DFT results

| crystal | space group | case | functional | remark | result |
|---|---|---|---|---|---|
| Cu2ZnGeTe4 | I-4 | B substituting for Ge, 1 in 4 | hybrid DFT (HSE06) | doubtful | theoretical widest gap near the Fermi level 0.660 eV |
| monoclinic CuAlSeTe | Cc | phosphorus substitutional on tellurium (PTe), sublattice concentration 1/10 | hybrid DFT (HSE06) | doubtful: the k-mesh, or the interpolation on it, may be too coarse | theoretical widest gap near the Fermi level 2.142 eV |
| monoclinic Sr2PdTeO6 | C2/m | - | DFT (r2SCAN) | - | theoretical widest gap near the Fermi level 1.740 eV; theoretical gap between filled and empty levels 1.740 eV |
| tetragonal MgHfN2 | I4_1/amd | calcium substitutional on magnesium (CaMg), Ca doping level: 10% | hybrid DFT (HSE06) | - | theoretical widest gap near the Fermi level 1.710 eV; theoretical gap between filled and empty levels 1.710 eV |